Simulation summary

crystal & space group & case & method & cell volume per atom [Å³ per atom] \\
\hline
CrIr3 & Pm-3m & -1.5% biaxial strain in the (110) plane & PET-OMat-S (machine-learned potential) & 13.6 \\